Calculated properties

a-Al2O3 with a surface OH coverage of 7.2 per nm², reaction [C6H6N]* + MoO2Cl2 → Cl* + [C6H6N]MoO2Cl at a full inhibitor layer of aniline (bound by aniline + OH* → C6H6N* + H2O; 4.5 per nm²), 1.11 nm² periodic slab model | optB88-vdW//r2SCAN+rVV10 (remark: not checked against measurements; from a constrained structure, not a true saddle; one patch of a glass that a learned potential made; the constraint may raise the top; the slab has a lower form) | apparent activation energy relative to the separated reactants 1.02 eV | activation barrier from the adsorbed state 1.41 eV
amorphous SiO2 with 4.1 OH per nm², reaction Mo(cht)(CO)3 → Mo(cht)(CO)2* + CO (Mo(cht)(CO)3 = tricarbonyl(cycloheptatriene)molybdenum) at a full inhibitor layer of butylphosphonic acid (bound by BuPO3H2 + OH* → PC4H10O3* + H2O; 3.4 per nm²), 1.45 nm² cell | rev-vdW-DF2//r2SCAN+rVV10 (remark: not checked against measurements; from a constrained structure, not a true saddle; one patch of a glass that a learned potential made; the slab has a lower form) | apparent activation energy relative to the separated reactants 3.51 eV | activation barrier from the adsorbed state 4.20 eV | inhibitor-induced shift in transition-state energy (inhibited minus uninhibited surface, each at its best site) 2.69 eV
clean (110) facet of W, reaction HfCp(NMe2)3 → Hf(C5H5)(NMe2)2* + NMe2* (HfCp(NMe2)3 = (cyclopentadienyl)tris(dimethylamido)hafnium) at a full inhibitor layer of methanesulfonic acid (bound by MeSO3H → CH3SO3* + ½ H2; 6.1 per nm²), 1.48 nm² periodic slab model | optB88-vdW//r2SCAN+rVV10 (remark: not checked against measurements; a surface atom is drawn up, over an unknown barrier; from a constrained structure, not a true saddle; its electronic state is in doubt) | apparent activation energy relative to the separated reactants 6.89 eV | activation barrier from the adsorbed state 7.91 eV | inhibitor-induced shift in transition-state energy (inhibited minus uninhibited surface, each at its best site) 9.13 eV
a-Si3N4 with 4.3 NH2/nm² and 4.3 NH/nm², reaction N-H* + HfCl4 → N-HfCl3* + HCl at a full inhibitor layer of butanoic acid (bound by nPrCOOH + NH2* → C4H7O2* + NH3; 4.3 per nm²), less one molecule per cell,, 1.16 nm² periodic slab model | rev-vdW-DF2//r2SCAN+rVV10 (remark: not checked against measurements; its edge-sharing tetrahedra may be unusually reactive; one patch of a glass that a learned potential made; the slab has a lower form) | apparent activation energy relative to the separated reactants 0.38 eV | activation barrier from the adsorbed state 1.60 eV | inhibitor-induced shift in transition-state energy (inhibited minus uninhibited surface, each at its best site) 1.45 eV | reaction energy before product desorption, relative to the separated reactants -0.20 eV | net reaction energy with reactants and products at infinite separation -0.11 eV
amorphous HfO2 with 6.7 OH per nm², reaction HfCl4 → HfCl3* + Cl* at a full inhibitor layer of bis(dimethylamino)dimethylsilane (bound by SiMe2(NMe2)2 + H* → SiC4H12N* + C2H7N; 1.7 per nm²), less one molecule per cell,, 1.19 nm² cell | ωB97M-V//r2SCAN+rVV10 (remark: not checked against measurements; one patch of a glass that a learned potential made) | apparent activation energy relative to the separated reactants -2.07 eV | activation barrier from the adsorbed state 0.16 eV | inhibitor-induced shift in transition-state energy (inhibited minus uninhibited surface, each at its best site) 0.47 eV | reaction energy before product desorption, relative to the separated reactants -2.50 eV
bare Ru(0001), reaction Ru(EtCp)(NC4H4) → C11H12NRu* + H* (by C-H scission; Ru(EtCp)(NC4H4) = (ethylcyclopentadienyl)(pyrrolyl)ruthenium) at a full inhibitor layer of acetic acid (bound by AcOH → C2H3O2* + ½ H2; 7.6 per nm²), 1.57 nm² cell | optB88-vdW//r2SCAN+rVV10 (remark: not checked against measurements; an inhibitor lifts off the surface, over an unknown barrier; from a constrained structure, not a true saddle; includes a rearrangement of the surface; the inhibitors move aside, over an unknown barrier) | apparent activation energy relative to the separated reactants 5.29 eV | activation barrier from the adsorbed state 5.99 eV | inhibitor-induced shift in transition-state energy (inhibited minus uninhibited surface, each at its best site) 8.22 eV
clean (111) facet of Cu, reaction RuCp2 → C10H9Ru* + H* (by C-H scission; RuCp2 = bis(cyclopentadienyl)ruthenium) at a full inhibitor layer of 3-hexyne (bound by hexyne → C6H9* + ½ H2; 2.7 per nm²), 1.48 nm² periodic slab model | optB88-vdW//r2SCAN+rVV10 (remark: not checked against measurements; an unconfirmed saddle; the inhibitors move aside, over an unknown barrier) | apparent activation energy relative to the separated reactants 1.44 eV | activation barrier from the adsorbed state 2.14 eV | inhibitor-induced shift in transition-state energy (inhibited minus uninhibited surface, each at its best site) 1.04 eV
a-TiO2 with a surface OH coverage of 4.1 per nm², reaction O-H* + Ru(tmm)(CO)3 → O-Ru(CO)3(tmm·H)* (Ru(tmm)(CO)3 = tricarbonyl(trimethylenemethane)ruthenium) at a full inhibitor layer of aniline (bound by aniline + OH* → C6H6N* + H2O; 2.7 per nm²), 1.46 nm² periodic slab model | r2SCAN+rVV10 (remark: not checked against measurements; an unconfirmed saddle; one patch of a glass that a learned potential made) | apparent activation energy relative to the separated reactants 0.73 eV | activation barrier from the adsorbed state 1.65 eV | inhibitor-induced shift in transition-state energy (inhibited minus uninhibited surface, each at its best site) 0.44 eV